{"compound": "In2GaAlO6", "space_group": "R3", "system": "-1.2% biaxial strain in the (0001) plane", "method": "PBEsol", "remark": "doubtful", "orientationally averaged effective hole mass (harmonic average) [m_0]": 1.797}
{"compound": "Co1 Si1 W1", "space_group": "Amm2", "method": "PET-OMAD-S (machine-learned potential)", "average volume per atom [Å^3/atom]": 12}
{"compound": "Pb1 S2 Sn1", "space_group": "R-3m", "method": "LDA", "remark": "without LO-TO splitting", "maximum zone-center phonon frequency (no LO-TO splitting) [cm^-1]": 232}
{"compound": "ordered As2Se1.5S1.5", "system": "2D sheet, +1% uniaxial strain along a shortest lattice vector", "method": "PBE", "remark": "doubtful", "ionisation energy [eV]": 5.6}